First-principles data

Formula & Space group & System & Method & Remark & Result \\
\hline
(1 0 1)-oriented ThWSn$_{2}$ surface & Pnma, #62 & - & r2SCAN+rVV10 & - & E$_{surf}$ 0.93 J m-2 \\
Ca2Pd2Sb & Fdd2 & slab: large & RPBE & −1.53 eV and −1.84 eV on other faces & adsorption energy of OH calculated with the RPBE functional -2.20 eV \\
ordered NiGe$_{0.5}$Si$_{0.5}$ & P2$_{1}$/m, #11 & - & DFT-r2SCAN & - & transport spin polarisation P$_{t}$ (negative for minority spin) 0.00 %; minimum plasma frequency over all directions 4.73 eV; maximum plasma frequency over all directions 5.55 eV; bulk resistivity times mean free path, ρ$_{0λ}$ 13.0 10⁻¹⁶ Ω m²; minimum ρλ over the transport axes 11.0 10⁻¹⁶ Ω m²; product of bulk resistivity and mean free path along the least favourable axis 16.3 10⁻¹⁶ Ω m² \\
SrY$_{2}$Si$_{3}$O$_{10}$ & P$\bar{1}$, #2 & - & DFT-HSE06 & - & computed electronic band gap 6.86 eV \\